Ni2WO6 [Pbcn]
functional: r²SCAN+U
mass density: 7.09 g/cm³
ΔE vs. competing phases: 133 meV atom⁻¹
electronic DOS g(E$_F$): 0.11 per eV per atom

AlInN$_2$ [Pmc2$_1$, #26]
functional: DFT-r2SCAN
mass density: 5.52 g/cm³
E$_{coh}$ per atom: 4.72 eV per atom

α-Sb$_2$O$_3$, spin polarization neglected
functional: r²SCAN+rVV10
mass density: 5.67 g/cm³
E$_{coh}$ per atom: 4.27 eV per atom
experimental value: Sb2O3 (phase not stated): cohesive energy = 4.14 eV per atom (heats of formation); Sb2O3 (senarmontite, Fd-3m): density = 5.6 g/cm³ (specific gravity of mineral)

HgCdTe2 [R-3m]
functional: r²SCAN+rVV10
mass density: 8.52 g/cm³
E$_{coh}$ per atom: 1.99 eV per atom
electronic DOS g(E$_F$): 0.613 per eV per atom

Be$_2$B$_2$O$_5$ [C2, #5]
functional: DFT-r2SCAN
mass density: 3.16 g/cm³
E$_{coh}$ per atom: 6.38 eV per atom

Be$_6$Fe$_5$Mn$_2$ [R-3m, #166]
functional: DFT-PBEsol
mass density: 6.32 g/cm³
ΔE vs. competing phases: 61 meV atom⁻¹
electronic DOS g(E$_F$): 0.77 per eV per atom

GaFe$_2$MnN$_4$ [I-42m, #121]
functional: DFT-r2SCAN
mass density: 5.43 g/cm³
E$_{coh}$ per atom: 4.60 eV per atom
electronic DOS g(E$_F$): 0.201 per eV per atom

Ta$_2$N [P-3m1, #164]
functional: DFT-r2SCAN
mass density: 15.58 g/cm³
E$_{coh}$ per atom: 7.81 eV per atom
electronic DOS g(E$_F$): 0.375 per eV per atom
experimental value: Ta2N (P63/mmc): density = 15.6 g/cm³ (300 K, bulk material), cohesive energy = 7.98 eV per atom (atomization enthalpy at 298 K, thermochemical cycle)

PtHf2S5 [P1]
functional: r²SCAN+rVV10
mass density: 6.96 g/cm³
ΔE vs. competing phases: 35 meV atom⁻¹
E$_{coh}$ per atom: 5.81 eV per atom
electronic DOS g(E$_F$): 0.09 per eV per atom

CuNi$_2$Si$_4$ [R-3m, #166]
functional: DFT-r2SCAN
mass density: 5.28 g/cm³
ΔE vs. competing phases: 30 meV atom⁻¹
E$_{coh}$ per atom: 4.83 eV per atom
electronic DOS g(E$_F$): 0.24 per eV per atom

RhTa [P4/mmm, #123]
functional: DFT-r2SCAN
mass density: 15.10 g/cm³
ΔE vs. competing phases: 23 meV atom⁻¹
E$_{coh}$ per atom: 7.20 eV per atom
electronic DOS g(E$_F$): 0.71 per eV per atom

Y$_2$Ge$_3$N$_4$ [P-42$_1$m, #113]
functional: DFT-r2SCAN
mass density: 5.48 g/cm³
E$_{coh}$ per atom: 5.11 eV per atom